{"formula": "Al2FO5Ta", "sg": "C2/m, monoclinic", "xc": "HSE06", "calculated least direct gap [eV]": 5.91}
{"formula": "CrSeF", "sg": "Cm", "xc": "PBE", "energy of formation [eV per atom]": -1.26}
{"formula": "CuGeMn", "sg": "P4/nmm, tetragonal", "xc": "r2SCAN", "largest atomic moment [μB]": 3.73, "magnetisation [T]": 0.00, "size of the spin polarisation at Fermi level [%]": 0.0, "lead of parallel spins over the best other order [meV per magnetic atom]": -40}
{"formula": "Ti3VMo3", "sg": "Pmm2", "case": "no spin", "xc": "r2SCAN+rVV10", "energy of formation [eV per atom]": 0.00}